First-principles data

Compound & Space group & Case & Theory & Remark & Isotropic ⁷³Ge hyperfine coupling a [MHz] & Axial ⁷³Ge hyperfine coupling b (A∥ = a + 2b) [MHz] \\
\hline
diamond-cubic Ge & Fd-3m & vacancy of Ge next to a vacancy of Ge, at the measured lattice, charge -1, spin 1/2, about Cs symmetry, nucleus: Ge with 3 Ge at 2.47 to 2.49 Å, 4.39 Å from the atom with the most spin & DD-PBE0 on HSE06 geometries & this charge is never the stable one; may be spin-contaminated; the isotropic part lacks core polarization & 11.1 & 0.77 \\